Formula	Space group	Case	Theory	Remark	Result
GeRuSi	Pnma	-	LDA	doubtful: it includes the strain energy of another functional's geometry	formation energy from the elements -0.3 eV/atom
Ag2ZnSiTe4	I-4	constrained to the Na2ZnSiTe4 lattice	PET-OMat-S+D3(BJ) (machine-learned potential)	-	elastic stiffness c44 14.56 GPa; Poisson's ratio (Voigt–Reuss–Hill average) 0.348; polycrystalline longitudinal sound velocity 2.396 km/s; polycrystalline transverse sound velocity 1.155 km/s; Debye temperature from elastic constants 123.2 K
WSiO4	I41md	ordered variant in I41md	GGA-PBEsol	-	calculated band gap 0.2 eV
CuRu4Ni3	P2/m	-	MACE-MPA-0 (machine-learned potential)	without LO-TO splitting	highest phonon wavenumber at q = 0 (without LO–TO splitting) 229 cm-1
Ni4AgGa	Cmmm	-	r²SCAN+rVV10	-	N(E) within ~0.2 eV of EF 1.177 states/eV per atom
Co2NiPt2	R3m	-	PET-OMat-S (machine-learned potential)	without LO-TO splitting	highest phonon wavenumber at q = 0 (without LO–TO splitting) 217 cm-1
Ba2LaTaO6	Pmm2	-	GGA-PBEsol	-	calculated band gap 2.9 eV
C2H7N3Se2	P-1	-	HSE06+D3(BJ)	-	volume per atom 10 Å^3/atom
C20H8Br2Mn2O8S2	P-1	-	LDA	doubtful	hole effective mass (harmonic mean over directions) 4.662 mₑ
VWB2	Amm2	-	r²SCAN+rVV10	doubtful: it includes the strain energy of another functional's geometry	formation energy from the elements -0.7 eV/atom
Na2SiAsP	Ima2	-	GGA-PBEsol	-	calculated direct band gap 1.011 eV
Ta2MoO8	Cmm2	-	r²SCAN	-	calculated band gap 1.6 eV